crystal	space group	case	theory	room-temperature resistivity [uOhm cm]
VMoP<sub>2</sub>	Pmm2	(1,1) superlattice	PBEsol	16.4
Ba<sub>2</sub>Al<sub>7</sub>Ge	P-4m2	-	r2SCAN	24.3
TiTa2AlC2	P63/mmc	on the lattice of TiMo2AlC2	PBEsol	16.8
Hf2MoIn	P4/mmm	-	PBEsol	29.1
WVC<sub>2</sub>	Amm2	-	PBEsol	38.2
W<sub>5</sub>Mo<sub>3</sub>	P4/mmm	-	r2SCAN	5.8
ZrNbVN<sub>3</sub>	Cm	constrained to the TaNbVN<sub>3</sub> lattice	r2SCAN	35.7
Sc<sub>2</sub>InN	P6<sub>3</sub>/mmc	constrained to the Y<sub>2</sub>InN lattice	PBEsol	43.4